Calculated properties

Task: estimate the HISS result for Sn on Ga's site next to interstitial H in wurtzite GaN [P63mc] (net spin 1 μB at charge +1 and 0 μB at charge 0, in a metastable form at charge +1) (remark: one charge is never the lowest (negative U); such values missed their lab check).
Answer: luminescence band width at 0 K for capture of an electron by the defect with charge +1 0.62 eV

Q: What does LAK on r²SCAN geometries give for an O atom (bonded to 2 In and 3 Zn; 3.92 Å from the defect) at interstitial H (charge +1; as a hydroxyl; nearest metals Zn at 2.3 Å, Zn at 2.4 Å, In at 2.5 Å, In at 2.7 Å and Zn at 2.9 Å) in amorphous oxide of In and Zn in the atomic ratio 1:5 (remark: such values missed their lab check; a learned potential made the glass; the sign means little, as η is near 1)?
A: The ¹⁷O NMR quadrupolar coupling parameter C_Q is -0.93 MHz.

Q: What does BEEF-vdW on rev-vdW-DF2 geometries give for an ordered monolayer of the amine C8H19N (R-NH2 → RNH2*, R = octyl) on bare (110) surface of RuO2 (2.55 × 10¹⁴ molecules/cm², 1 per cell) (remark: not checked against measurements; r2SCAN+rVV10's magnetism here may be an artefact; without spin, though the layer may be magnetic)?
A: The monolayer formation energy per molecule from the uncoated substrate and the vapor (negative values favorable) is -2.12 eV.

Q: What does DFT (r2SCAN) give for cleavage on the (111) plane of PbSe [Fm-3m] (cut between atomic planes 1.78 Å apart, with Se outermost on one side and Pb on the other) (remark: on a k-mesh that may miss the band edges)?
A: The computed band-gap energy at an unrelaxed cleavage opening of 0.15 Å is 0.82 eV, the computed band-gap energy at an unrelaxed cleavage opening of 0.3 Å is 0.85 eV, the computed band-gap energy at an unrelaxed cleavage opening of 0.45 Å is 0.85 eV, the computed band-gap energy at an unrelaxed cleavage opening of 0.6 Å is 0.77 eV, the computed band-gap energy at an unrelaxed cleavage opening of 0.8 Å is 0.63 eV and the computed band-gap energy at an unrelaxed cleavage opening of 0.96 Å is 0.49 eV.

Q: What does HSE06 on r²SCAN+rVV10 geometries give for an NbOI2-type monolayer of TaOClI (Cl and I on alternate bridges, with the metals paired across Cl) (relaxed from a polar start) (remark: not checked against measurements; it has no polar well)?
A: The computed E_gap is 1.77 eV.

Task: estimate the transition-state theory on rev-vdW-DF2//r²SCAN+rVV10 result for the reaction O-SiHCl2* + OH → O-SiCl2* + H2O (hydrogen abstraction by a radical; following O-H* + SiHCl3 → O-SiHCl2* + HCl; the grafted Si is bonded to one O of the surface) on (101)-oriented alpha-cristobalite SiO2 with a silanol number of 4.9 OH/nm2 (all single silanols) (calculated in a cell of 1.63 square nanometers) (remark: not checked against measurements; a higher saddle may lie on the way; depends by tenths of an eV on whether the radical is hydrogen-bonded; depends on whether the radical takes a hydrogen bond; the saddle covers only a later part of the step).
Answer: log₁₀(k/s⁻¹) from the initial state at 100 °C -1.4, log₁₀(k/s⁻¹) from the initial state at 200 °C 1.4, log₁₀(k/s⁻¹) from the initial state at 300 °C 3.2 and log₁₀(k/s⁻¹) from the initial state at 400 °C 4.4

Task: estimate the DFT (LDA) result for polar orthorhombic (Pca21) ZrO2 with Nd on 6.25% of the cation sites and compensating vacancies on 1.56% of the O sites ((111) layer under equibiaxial strain of +2%, one Zr30Nd2O63 special quasi-random cell, domain-wall-free switching through Pbcm with oxygen displaced across the cation layers) (remark: not checked against measurements).
Answer: switching barrier Eb 140.9 meV per formula unit, energy offset of the reversed-polarization state from the starting state, without dopant migration -1.9 meV per formula unit and Ps along c (ΔP/2) 70.1 μC cm⁻²

Task: estimate the rev-vdW-DF2 result for solid FeNi2(acac)3(hfac)4 (molecular crystal, space group P21, 2 formula units per primitive cell, an ordered model of a disordered crystal).
Answer: average Fe-O bond distance 2.024 Å, average Ni-O bond distance 2.042 Å, minimum intermolecular F–H distance 2.39 Å, shortest intermolecular F···F distance 2.77 Å, shortest intermolecular H···H distance 2.29 Å and minimum intermolecular Ni–F distance 4.03 Å